crystal	space group	case	theory	work function [eV]
AgCu	-	(001) film, about 9 Å thick, with Ir for the outermost Ag	optB86b-vdW	5.58
MoP (112̄0) surface	P6̄m2, #187	4.8 Å film	GGA-PBE	4.71